First-principles data

r2SCAN meta-GGA gives InSc2YN4 (#119) (+1.5% (001) biaxial strain, out-of-plane dimension fixed) (remark: doubtful) a low-frequency dielectric constant of 114.5.
revPBE predicts that CsH2SbO4 (#4) (-2.25% (001) biaxial strain, out-of-plane dimension fixed) has an energy difference ΔE with respect to the unstrained lattice of 2.550 meV per atom and an average in-plane normal stress (+ tensile, − compressive) of -0.989 GPa.